DFT results

Task: estimate the rev-vdW-DF2 result for the bond scission of adsorbed CH3CCH that gives CH3CC* and H* on molybdenum (321) (remark: not checked against measurements).
Answer: reaction energy (each species adsorbed separately) -0.33 eV

Task: estimate the r2SCAN+rVV10//rev-vdW-DF2 result for the cleavage of adsorbed SiHCl2 into adsorbed SiCl2 and one H adatom on the Si-terminated (021) face of TiSi2 in the C49 structure (lattice constants ordered a < c < b) (remark: not checked against measurements).
Answer: reaction energy (each species adsorbed separately) -0.31 eV

Task: estimate the optB88-vdW//rev-vdW-DF2 result for the elementary step Mo(OH)N* + H* → MoN* + H2O* on β-Mo2N(001) with mixed Mo/N termination (remark: this method puts whole depositions too far uphill).
Answer: reaction energy (each species adsorbed separately) 1.56 eV

Q: What does HSE06-D3(BJ)//r2SCAN+rVV10 give for the reaction Si-H* + aniline → Si-NHPh* + H2 on α-cristobalite SiO2(101) with 4.9 Si-H per nm² (1.63 nm² cell) (remark: not checked against measurements)?
A: The reaction energy (from the separated reactants to the adsorbed products) is -0.82 eV, the reaction energy (from the separated reactants to the separated products) is -0.75 eV and the desorption energy of the gaseous product is 0.07 eV.

Task: estimate the optB88-vdW//rev-vdW-DF2 result for the splitting of Ta(C2H5)Br4* into TaBr4* and C2H5* on the Al3Ta(110) surface with aluminum as the outermost layer (remark: this method puts whole depositions too far uphill).
Answer: reaction energy (each species adsorbed separately) -1.03 eV

Q: What does optB88-vdW//rev-vdW-DF2 give for *AlHF2 → *AlHF + *F on the Al/Co-terminated CoAl(110) facet (remark: this method puts whole depositions too far uphill)?
A: The reaction energy (each species adsorbed separately) is 0.69 eV.

Q: What does r2SCAN+rVV10 give for the reaction Hf(NMe2)4 → C8H23HfN4* + H* (by C-H scission; Hf(NMe2)4 = tetrakis(dimethylamido)hafnium) at a full inhibitor layer of thiophene (bound by thiophene → C4H3S* + ½ H2; 4.7 per nm²), less one molecule per cell, on bare copper(111) (1.48 nm² cell) (remark: not checked against measurements; a product has no bond to the surface, and might desorb)?
A: The reaction energy (from the separated reactants to the adsorbed products) is 0.08 eV.

Task: estimate the optB88-vdW//rev-vdW-DF2 result for *CCN → *C2 + *N on the Ni/Si-terminated NiSi(111) facet (remark: not checked against measurements).
Answer: reaction energy (each species adsorbed separately) 0.24 eV

Task: estimate the rev-vdW-DF2 result for *CH3CHCH → *CH2CHCH + *H on the Hf/N-terminated HfN(100) facet (remark: not checked against measurements; the program warned about an electronic state).
Answer: reaction energy (each species adsorbed separately) -0.15 eV

Task: estimate the RPBE//rev-vdW-DF2 result for Rh(CH2CHCH2)* + H* → Rh* + CH3CHCH2* on Rh(211) (remark: this method puts whole depositions too far uphill).
Answer: reaction energy (each species adsorbed separately) 0.14 eV

Task: estimate the r2SCAN+rVV10//rev-vdW-DF2 result for RuOF4* + H* → RuOF3* + HF* on Ru(0001) (remark: this method puts whole depositions too far uphill).
Answer: reaction energy (each species adsorbed separately) 0.52 eV

Task: estimate the r2SCAN+rVV10//rev-vdW-DF2 result for loss of one Br atom from adsorbed SiBr2N(CH3)2 to the surface, forming SiBrN(CH3)2* and Br*, on Si-terminated MoSi2(112) in the tetragonal phase (remark: not checked against measurements).
Answer: reaction energy (each species adsorbed separately) -0.22 eV

Task: estimate the HSE06-D3(BJ)//r2SCAN+rVV10 result for the reaction [C5H13O2Si]* + HfCl4 → Cl* + [C5H13O2Si]HfCl3* at a full inhibitor layer of trimethoxy(propyl)silane (bound by Si(nPr)(OMe)3 + H* → SiC5H13O2* + CH4O; 2.3 per nm²) on hydroxylated m-ZrO2(-111) slab carrying 4.5 bridging OH per nm² (1.33 nm² cell) (remark: not checked against measurements; in the adsorbed product the ligand only bridges to the surface; other bonds change too).
Answer: reaction energy (from the separated reactants to the adsorbed products) -0.52 eV

Q: What does RPBE//rev-vdW-DF2 give for the reaction Si2H6* → 2 SiH3* on Sc/Si-terminated ScSi(010) (axes c < a < b) (remark: not checked against measurements)?
A: The reaction energy (each species adsorbed separately) is -0.43 eV.

Q: What does r2SCAN+rVV10//rev-vdW-DF2 give for the surface reaction Ir(CH2CHCH2)2* → Ir(CH2CHCH2)(CH2CCH2)* + H* on the Si-terminated IrSi(011) surface (axes b < a < c) (remark: this method puts whole depositions too far uphill)?
A: The reaction energy (each species adsorbed separately) is -0.49 eV.

Q: What does rev-vdW-DF2//r2SCAN+rVV10 give for the reaction O-H* + Ru(C6H6)(chd) → O-Ru(C6H6)(chd·H)* (Ru(C6H6)(chd) = (benzene)(1,3-cyclohexadiene)ruthenium) on amorphous Al2O3 with 7.2×10¹⁴ OH/cm² (1.11 nm² cell) (remark: not checked against measurements; one patch of a glass that a learned potential made; other bonds change too; the slab has a lower form)?
A: The reaction energy (from the separated reactants to the adsorbed products) is -0.66 eV.

Task: estimate the rev-vdW-DF2//r2SCAN+rVV10 result for the reaction [C4H9S]* + MoOCl4 → Cl* + [C4H9S]MoOCl3* at a full inhibitor layer of butanethiol (bound by BuSH → C4H9S* + ½ H2; 5.6 per nm²), less one molecule per cell, on bare (100) face of TiN (1.78 nm² cell) (remark: not checked against measurements; in the adsorbed product the ligand only bridges to the surface; other bonds change too; the reference layer relaxed to a lower form).
Answer: reaction energy (from the separated reactants to the adsorbed products) -1.07 eV

Task: estimate the r2SCAN+rVV10//rev-vdW-DF2 result for WOF4* + Zn* → WOF3* + ZnF* on W(110) (remark: this method puts whole depositions too far uphill).
Answer: reaction energy (each species adsorbed separately) -0.52 eV

Task: estimate the RPBE//rev-vdW-DF2 result for the reaction SiF2CH3* → CH3* + SiF2* on Si-terminated tetragonal WSi2(112) (remark: not checked against measurements).
Answer: reaction energy (each species adsorbed separately) 0.05 eV

Q: What does r2SCAN+rVV10 give for the reaction Cl* + H* → HCl(g) (recombinative desorption) at neighbouring atoms of two dimers in one row (Si-Cl and Si-H) on otherwise clean Si0.5Ge0.5 (001) surface with its 2×1 reconstruction (2.46 nm² cell) (remark: not checked against measurements; one random arrangement of the alloy)?
A: The reaction energy (to the separated products) is 2.68 eV.

Task: estimate the r2SCAN+rVV10//rev-vdW-DF2 result for the splitting of SiI2CH3* into CH3* and SiI2* on the NbSi2(10-12) surface with silicon as the outermost layer (remark: not checked against measurements; the surface itself rearranges).
Answer: reaction energy (each species adsorbed separately) -0.36 eV

Task: estimate the r2SCAN+rVV10 result for the reaction O-H* + Ru(dmpd)2 → O-Ru(dmpd)* + Hdmpd (Ru(dmpd)2 = bis(2,4-dimethylpentadienyl)ruthenium) on amorphous HfO2 with 6.7 OH per nm² (1.19 nm² cell) (remark: not checked against measurements; one patch of a glass that a learned potential made).
Answer: reaction energy (from the separated reactants to the adsorbed products) -0.50 eV, reaction energy (from the separated reactants to the separated products) 0.27 eV and desorption energy of the gaseous product 0.76 eV

Q: What does rev-vdW-DF2 give for the bond scission of adsorbed BBB that gives B2* and B* on iridium (211) (remark: not checked against measurements)?
A: The reaction energy (each species adsorbed separately) is -0.88 eV.

Task: estimate the rev-vdW-DF2 result for the TiSi(210) surface reaction SiH2I2* → SiH2I* + I* (Si-terminated slab, cell edges b < c < a) (remark: not checked against measurements).
Answer: reaction energy (each species adsorbed separately) -0.34 eV